DFT results

| Compound | Case | Functional | Remark | Initial-state Ga 1s binding-energy shift (relative to its element's mean in the defect-free film) [eV] | Initial-state Ga 1s binding-energy shift (relative to the same atom without the defect) [eV] |
|---|---|---|---|---|---|
| InGaZnO4 in the amorphous phase | Ga atom (bonded to 4 O; 3.75 Å from the defect) at an O vacancy (charge +2; the missing O was bonded to 3 In and 1 Ga; nearest metals In at 2.2 Å, Ga at 2.2 Å, In at 2.4 Å, In at 2.9 Å and Zn at 3.5 Å) | r2SCAN | not checked against measurements; a learned potential made the glass; without the cell's charged background, about 0.2 eV higher per unit of positive charge; with the core hole its sign may differ | 0.10 | 0.02 |